Computed values

formula, symmetry, system, method, remark, result
AlN, P63mc, "ordered alloy with Si on 1 of 8 N sites, wurtzite structure, neutral Al8N7Si cell of symmetry P3m1, in shear on (10-10) along [-12-10], other stresses relaxed", DFT-r2SCAN, -, strain energy at 1.4% shear strain 0.2 meV atom⁻¹; strain energy at 3.5% shear strain 1.5 meV atom⁻¹; strain energy at 7% shear strain 7.6 meV atom⁻¹; strain energy at 10.5% shear strain 19.6 meV atom⁻¹; strain energy at 14% shear strain 38.3 meV atom⁻¹; strain energy at 17.5% shear strain 62.9 meV atom⁻¹
Cu2O(100) slab with 5.6 bridge-bonded OH per nm² (native Cu oxide model), -, "reaction O-H* + Hf(NMe2)4 → O-Hf(NMe2)3* + HNMe2 (Hf(NMe2)4 = tetrakis(dimethylamido)hafnium) at a full inhibitor layer of butylphosphonic acid (bound by BuPO3H2 + OH* → PC4H10O3* + H2O; 5.6 per nm²), less one molecule per cell,, 1.43 nm² cell, gas at 10 Pa", transition-state theory on optB88-vdW//r2SCAN+rVV10, "not checked against measurements; a surface atom is drawn up, over an unknown barrier; from a constrained structure, not a true saddle; the final products' energy is unknown; the reference layer relaxed to a lower form; with estimated vibrations", "log10 of the site-normalized net reaction rate in s⁻¹ at 150 °C, with competing channels neglected -83.3; log10 of the site-normalized net reaction rate in s⁻¹ at 250 °C, with competing channels neglected -68.4; log10 of the site-normalized net reaction rate in s⁻¹ at 350 °C, with competing channels neglected -58.3"
rock-salt magnesia, -, Be atom occupying a Mg lattice site, DD-RSH-CAM, -, "ZPL of the conduction-band-to-defect transition (initial charge state +1) 6.85 eV; E_rel (e⁻ capture at q = +1) 1.53 eV; mean phonon energy of the q → q − 1 electron-capture transition with q = +1 70 meV; lower-bound estimate of the Huang–Rhys parameter S for electron trapping in charge state +1 22.0; classical NMP barrier (e⁻ capture, initial charge state +1) 4.63 eV; peak photon energy emitted if electron capture by the +1 charge state is radiative 5.32 eV"
a-SiO2 (4.1 OH/nm²), -, "O atom (in C4H10OSi; bonded to C and Si; accepting an H bond from O) of the adsorbed product of the step O-H* + O-Si(nPr)(OMe)2* → (O)2Si(nPr)(OMe)* + MeOH (earlier: Si(nPr)(OMe)3 binds at O-H and loses OMe as MeOH), coverage 0.69 per nm²", r2SCAN on r2SCAN+rVV10 geometries, "one small patch, and a learned potential made the glass; the surface is metastable, as it has a lower form; the product may have lower forms", "Bader charge on O in the ground state -1.40 e; final-state partial charge on O from Bader analysis, including the charge of the core hole -0.79 e; core-hole-induced increase in the adsorbate's Bader electron count (overestimates CT) 0.12"
amorphous HfO2 with 6.7 OH per nm², -, "reaction O-[C3H9Si]* + HfCpCl3 → O-Hf(C5H5)Cl2* + [C3H9Si]Cl (HfCpCl3 = trichloro(cyclopentadienyl)hafnium) at a full inhibitor layer of (dimethylamino)trimethylsilane (bound by SiMe3(NMe2) + H* → SiC3H9* + C2H7N; 2.5 per nm²), less one molecule per cell,, 1.19 nm² cell", rev-vdW-DF2//r2SCAN+rVV10, not checked against measurements; one patch of a glass that a learned potential made, transition-state energy relative to the separated reactants 1.08 eV; energy barrier with respect to the adsorbed state 2.04 eV; adsorbed-product state energy with respect to the isolated reactants -0.32 eV; reaction energy from the separated reactants to the separated products -0.17 eV
A15 Nb3Al, Pm-3n, r2SCAN structure, r2SCAN with spin–orbit coupling + Boltzmann transport with a constant mean free path, the same calculation in r2SCAN missed its lab check; the lattice has imaginary phonons at 295 K in one or more functionals, effective carrier density derived from the magnitude of the averaged Hall coefficient at 295 K 3.88 ×10²² cm⁻³; 295 K Hall mobility per nm of MFP 2.00 cm2/V·s
a-Si3N4 slab terminated by NH2 (4.3 nm⁻²) and NH (4.3 nm⁻²), -, "reaction N-H* + AlMe2(OiPr) → N-AlMe2* + iPrOH (AlMe2(OiPr) = isopropoxodimethylaluminium), 1.16 nm² cell, gas at 10 Pa", transition-state theory on rev-vdW-DF2//r2SCAN+rVV10, this method missed its lab check on sticking probabilities; a lower path may exist; its edge-sharing tetrahedra may be unusually reactive; one patch of a glass that a learned potential made; the slab has a lower form, "Arrhenius activation energy of the reaction from the adsorbed state at 250 °C 0.50 eV; log10(k/s⁻¹) from the adsorbed state at 250 °C 7.7; decadic logarithm of the reverse reaction rate constant, k in s⁻¹, at 250 °C 10.6; log10 of the reactive sticking probability at 250 °C 0.0"
tungsten, #229, "in compression along [111], other stresses relaxed", DFT-r2SCAN, past the first instability in r2SCAN, d_min(W–W) at peak stress (neighbor pairs of the unstrained lattice) 1.92 Å; max. W-W interatomic distance at max. stress (zero-strain neighbor list) 3.18 Å